1. V$_4$W$_3$Mo$_4$ (space group #139): DFT (r2SCAN) imaginary dielectric function ε$_2$ (interband only) at 3 eV 22, imaginary dielectric function ε$_2$ (interband only) at 5 eV 17
2. YAu$_2$Zn (space group #166): DFT (r2SCAN) imaginary dielectric function ε$_2$ (interband only) at 3 eV 7.1, imaginary dielectric function ε$_2$ (interband only) at 5 eV 7.5